Compound	System	Functional	Remark	Result
gaseous CMe	name: methylcarbon	r2SCAN-D4//ωB97X-D3(BJ)	not checked against measurements	vertical ionization energy 8.91 eV; adiabatic ionization energy 8.64 eV; vertical electron affinity 0.37 eV; anion vertical detachment energy 0.85 eV
gaseous Co(CO)(NO)(N2)	name: carbonyl(dinitrogen)(nitrosyl)cobalt	B2GP-PLYP-D3(BJ)//ωB97X-D3(BJ)	an electronic state is unsure; not a one-electron transition, so may not be a spectrum's first strong band	vertical ionization energy 8.23 eV
gaseous Rh(PF3)2	name: bis(trifluorophosphine)rhodium	r2SCAN-D4//ωB97X-D3(BJ)	not checked against measurements	vertical ionization energy 8.13 eV; adiabatic ionization energy 7.49 eV; vertical electron affinity 1.63 eV; adiabatic electron affinity 2.53 eV; anion vertical detachment energy 3.19 eV
gaseous Ir(MeCp)	name: (methylcyclopentadienyl)iridium	ωB97M-V//ωB97X-D3(BJ)	not checked against measurements	vertical ionization energy 6.32 eV; adiabatic ionization energy 6.18 eV; vertical electron affinity 0.92 eV; adiabatic electron affinity 1.07 eV; anion vertical detachment energy 1.08 eV
gaseous Rh(NMe2)3	name: tris(dimethylamido)rhodium	r2SCAN-D4//ωB97X-D3(BJ)	not checked against measurements	vertical ionization energy 6.42 eV; adiabatic electron affinity 0.41 eV; anion vertical detachment energy 1.28 eV
gaseous Ir(Me-amd)2	name: bis(N,N'-dimethylacetamidinato)iridium	B2GP-PLYP-D3(BJ)//ωB97X-D3(BJ)	not checked against measurements	vertical ionization energy 6.13 eV
gaseous BH2Et	name: ethylborane	B2GP-PLYP-D3(BJ)//ωB97X-D3(BJ)	-	vertical ionization energy 11.32 eV; adiabatic ionization energy 10.15 eV
gaseous ReCl	name: rhenium monochloride	B2GP-PLYP-D3(BJ)//ωB97X-D3(BJ)	not checked against measurements; includes a large, rough spin-orbit shift; a ground state's spin is unsure	vertical ionization energy 7.97 eV; adiabatic ionization energy 7.96 eV; vertical electron affinity 1.29 eV; adiabatic electron affinity 1.55 eV